Calculated properties

Formula & System & Functional & Result \\
\hline
hydroxylated α-Al₂O₃(0001) surface with 15.3 bridging OH groups per nm² & band of the O-H stretch of hydrogen-bonded OH bonded to two Al (the higher in wavenumber of 2 such; one mode per cell) at the reacting site before the step O-SiMe3* + Al2Me6 → O-Al2Me5* + SiMe4 (earlier: SiMe3(NMe2) binds at O-H and loses NMe2 as HNMe2), 1.4 nm² cell & DFT-PBEsol & average bond length for the stretching mode 0.971 Å \\
(0001) surface of β-Si₃N₄ bearing 6.0 NH₂ and 6.0 NH per square nanometer & band of the Si-N stretch of NH2 bonded to Si (mixed with the motion of the slab's own bonds; 9 modes per cell), 1.5 nm² cell & r²SCAN+rVV10 & average bond length for the stretching mode 1.728 Å; Cartesian IFC between the bonded atoms in the bond direction 20.2 eV/Å²; weight of the assigned motion in the band 78 % \\
otherwise H-terminated Si(110) & band of the Si-H stretch of SiH bonded to three Si (2 modes per cell) beside the reacting site before the step PH3(g) → PH2* + H* (at two bonded surface atoms (bare Ge and bare Ge)), 1.3 nm² cell & DFT-PBEsol & average bond length for the stretching mode 1.510 Å \\
hydroxylated (101) face of α-cristobalite SiO₂ with 4.9 OH nm⁻² present as single silanols & band of the O-H stretch of OH bonded to Zr (the 3rd highest in wavenumber of 3 such; one mode per cell) at the reacting site before the step Zr-O-H* + HfCl4 → Zr-O-HfCl3* + HCl (earlier: ZrCl4 binds at O-H and loses Cl as HCl, then H2O replaces the grafted group's Cl with OH, releasing HCl (three times)), 1.6 nm² cell & rev-vdW-DF2 & average bond length for the stretching mode 0.973 Å \\